r2SCAN+DMFT at 600 K with a fixed double counting, paramagnetic run on CrTi3C4 in Pm-3m, double counting: fixed, bands: r2scan, kelvin: 600 finished: paramagnetic DMFT band gap = 0.0 eV, maximum persistent local magnetic moment along one axis in the paramagnetic state (DMFT) = 0.95 μB, maximum DMFT instantaneous local moment √⟨m_z²⟩ = 2.09 μB
r2SCAN+DMFT at 600 K with a fixed double counting, paramagnetic run on NbZr3Se8 in R-3m finished: paramagnetic DMFT band gap = 0.0 eV, DMFT mass enhancement = 1.16, Sommerfeld coefficient γ per formula unit from DMFT = 15.3 mJ/(mol K²), maximum DMFT instantaneous local moment √⟨m_z²⟩ = 1.67 μB, maximum persistent local magnetic moment along one axis in the paramagnetic state (DMFT) = 0.34 μB
PBEsol+DMFT at 600 K with J = 0 eV and a fixed double counting, paramagnetic run on Pd3Ni2 in P4_132, j: 0.0, double counting: fixed, bands: pbesol, kelvin: 600 finished: paramagnetic DMFT band gap = 0.0 eV, DMFT mass enhancement = 2.31, Sommerfeld coefficient γ per formula unit from DMFT = 96.3 mJ/(mol K²), maximum persistent local magnetic moment along one axis in the paramagnetic state (DMFT) = 0.58 μB, maximum DMFT instantaneous local moment √⟨m_z²⟩ = 1.02 μB
PBEsol+DMFT at 600 K with no U on the anions and a fixed double counting, paramagnetic run on Zn2Ru4Mn2Mo2TiSb in I4/mmm, double counting: fixed, bands: pbesol, kelvin: 600 finished: paramagnetic DMFT band gap = 0.0 eV, DMFT mass enhancement = 1.64, Sommerfeld coefficient γ per formula unit from DMFT = 18.6 mJ/(mol K²), maximum persistent local magnetic moment along one axis in the paramagnetic state (DMFT) = 0.74 μB, maximum DMFT instantaneous local moment √⟨m_z²⟩ = 2.22 μB
r2SCAN+DMFT at 600 K with a fixed double counting, paramagnetic run on CsTi2BiTe in I4mm, double counting: fixed, bands: r2scan, kelvin: 600 finished: paramagnetic DMFT band gap = 0.0 eV, maximum persistent local magnetic moment along one axis in the paramagnetic state (DMFT) = 0.76 μB, maximum DMFT instantaneous local moment √⟨m_z²⟩ = 1.74 μB
PBEsol+DMFT at 600 K with U = 6.6 eV and a fixed double counting, paramagnetic run on Fe2Sr3B4C4AsP in Aea2, u: 6.6, double counting: fixed, bands: pbesol, kelvin: 600 finished: paramagnetic DMFT band gap = 0.0 eV, maximum persistent local magnetic moment along one axis in the paramagnetic state (DMFT) = 0.37 μB, maximum DMFT instantaneous local moment √⟨m_z²⟩ = 1.77 μB
PBEsol+DMFT at 600 K with a fixed double counting, paramagnetic run on NiCo2 in Pnma, double counting: fixed, kelvin: 600 finished: paramagnetic DMFT band gap = 0.0 eV, DMFT mass enhancement = 2.20, Sommerfeld coefficient γ per formula unit from DMFT = 58.6 mJ/(mol K²), maximum persistent local magnetic moment along one axis in the paramagnetic state (DMFT) = 0.90 μB, maximum DMFT instantaneous local moment √⟨m_z²⟩ = 1.64 μB
r2SCAN+DMFT at 600 K with a fixed double counting, paramagnetic run on SnMnFe2 in Cmcm, double counting: fixed, bands: r2scan, kelvin: 600 finished: paramagnetic DMFT band gap = 0.0 eV, maximum persistent local magnetic moment along one axis in the paramagnetic state (DMFT) = 2.93 μB, maximum DMFT instantaneous local moment √⟨m_z²⟩ = 3.26 μB
r2SCAN+DMFT at 600 K with U = 7.8 eV, J = 0.92 eV and a fixed double counting, paramagnetic run on Fe3La2CaC6 in Amm2, u: 7.8, j: 0.92, double counting: fixed, bands: r2scan, kelvin: 600 finished: paramagnetic DMFT band gap = 0.0 eV, maximum persistent local magnetic moment along one axis in the paramagnetic state (DMFT) = 0.93 μB, maximum DMFT instantaneous local moment √⟨m_z²⟩ = 1.98 μB
PBEsol+DMFT at 600 K with a fixed double counting, paramagnetic run on Be14Mn3Zr2 in R-3m, double counting: fixed, kelvin: 600 finished: paramagnetic DMFT band gap = 0.0 eV, DMFT mass enhancement = 1.70, Sommerfeld coefficient γ per formula unit from DMFT = 40.6 mJ/(mol K²), maximum persistent local magnetic moment along one axis in the paramagnetic state (DMFT) = 0.90 μB, maximum DMFT instantaneous local moment √⟨m_z²⟩ = 2.10 μB
PBEsol+DMFT at 600 K, paramagnetic run on VO in Pmmn, double counting: following, kelvin: 600 finished: paramagnetic DMFT band gap = 2.3 eV, maximum persistent local magnetic moment along one axis in the paramagnetic state (DMFT) = 2.90 μB, maximum DMFT instantaneous local moment √⟨m_z²⟩ = 2.94 μB
PBEsol+DMFT at 600 K with a fixed double counting, paramagnetic run on L12 Ni3Ge, double counting: fixed, bands: pbesol, kelvin: 600 finished: paramagnetic DMFT band gap = 0.0 eV, DMFT mass enhancement = 1.57, Sommerfeld coefficient γ per formula unit from DMFT = 7.9 mJ/(mol K²), maximum persistent local magnetic moment along one axis in the paramagnetic state (DMFT) = 0.09 μB, maximum DMFT instantaneous local moment √⟨m_z²⟩ = 1.00 μB
PBEsol+DMFT at 600 K with no U on the anions, paramagnetic run on hexagonal MnYO3 in P6_3cm, double counting: following, bands: pbesol, kelvin: 600 finished: paramagnetic DMFT band gap = 0.7 eV, maximum persistent local magnetic moment along one axis in the paramagnetic state (DMFT) = 3.85 μB, maximum DMFT instantaneous local moment √⟨m_z²⟩ = 3.96 μB; vs experimental value: MnYO3 (hexagonal, P63cm): optical gap 1.28 eV (single crystal, 298 K, absorption edge)
r2SCAN+DMFT at 600 K, paramagnetic run on Nb4CrBaO8 in P4/m, double counting: following, bands: r2scan, kelvin: 600 finished: paramagnetic DMFT band gap = 0.0 eV, long-lived local magnetic moment (DMFT) = 1.20 μB, instantaneous local moment (DFT+DMFT) = 1.95 μB
r2SCAN+DMFT at 600 K with a fixed double counting, paramagnetic run on KFe4N4 in I4/m, double counting: fixed, bands: r2scan, kelvin: 600 finished: paramagnetic DMFT band gap = 0.0 eV, maximum persistent local magnetic moment along one axis in the paramagnetic state (DMFT) = 1.08 μB, maximum DMFT instantaneous local moment √⟨m_z²⟩ = 2.17 μB
PBEsol+DMFT at 600 K with a fixed double counting, paramagnetic run on L10 NiCu in P4/mmm, double counting: fixed, kelvin: 600 finished: paramagnetic DMFT band gap = 0.0 eV, DMFT mass enhancement = 1.80, Sommerfeld coefficient γ per formula unit from DMFT = 8.0 mJ/(mol K²), maximum persistent local magnetic moment along one axis in the paramagnetic state (DMFT) = 0.20 μB, maximum DMFT instantaneous local moment √⟨m_z²⟩ = 0.99 μB